Na3NbS4 (space group I-43m) | PET-OMat-S (machine-learned potential) | frequency of the lowest Γ-point optical mode (negative values denote imaginary frequencies): 51.08 cm-1
Cd₄ZnTe₅ (space group No. 8) | Stillinger-Weber (force field) | frequency of the lowest Γ-point optical mode (negative values denote imaginary frequencies): 56.62 cm-1
YScAl2O6 (space group I-42m) | PBE | frequency of the lowest Γ-point optical mode (negative values denote imaginary frequencies): -236.7 cm-1
Fe2Co3Ag3 (space group P4mm) | SevenNet-0 (machine-learned potential) | frequency of the lowest Γ-point optical mode (negative values denote imaginary frequencies): -31.72 cm-1
TiGeO4 (space group F-43m), at 6 GPa | rigid-ion Morse (force field) | frequency of the lowest Γ-point optical mode (negative values denote imaginary frequencies): -110.7 cm-1
Y4As2Se3 (space group P-6m2) | PBE | frequency of the lowest Γ-point optical mode (negative values denote imaginary frequencies): -28.25 cm-1
HfPtS₂Se₂ (space group No. 6), -3% [010] uniaxial strain | PBE+D3(BJ) | frequency of the lowest Γ-point optical mode (negative values denote imaginary frequencies): 77.92 cm-1
GeSi₅C₆ (space group No. 157), at the lattice parameters of SnSi₅C₆ | PBEsol | frequency of the lowest Γ-point optical mode (negative values denote imaginary frequencies): 219.7 cm-1
Fe₃Co₅ (space group No. 25) | MEAM (force field) | frequency of the lowest Γ-point optical mode (negative values denote imaginary frequencies): 94.13 cm-1
Sr₂TiPbO₆ (space group No. 38) | PBE | frequency of the lowest Γ-point optical mode (negative values denote imaginary frequencies): 53.74 cm-1 | one-third of the trace of the high-frequency dielectric tensor: 5.446 | directionally averaged long-wavelength refractive index: 2.334
Ge3Si (space group C2/m), +1% uniaxial strain along [001] | GFN1-xTB (tight binding) | frequency of the lowest Γ-point optical mode (negative values denote imaginary frequencies): 54.27 cm-1
ZrTi₃O₈ (space group No. 10) | r²SCAN | frequency of the lowest Γ-point optical mode (negative values denote imaginary frequencies): -117.9 cm-1
Pb₃ZrTi₂O₉ (space group No. 6) | MACE-MPA-0 (machine-learned potential) | frequency of the lowest Γ-point optical mode (negative values denote imaginary frequencies): 38.98 cm-1
trigonal Se (space group P3221) | WC (remark: doubtful: it relaxed to a cell whose proportions differ from the given one's by over 8%) | frequency of the lowest Γ-point optical mode (negative values denote imaginary frequencies): 128.5 cm-1
Na₂PdAs₂ (space group No. 63) | PBE | frequency of the lowest Γ-point optical mode (negative values denote imaginary frequencies): 25.26 cm-1
tetragonal HfO₂, at 9 GPa | LDA | frequency of the lowest Γ-point optical mode (negative values denote imaginary frequencies): 119.0 cm-1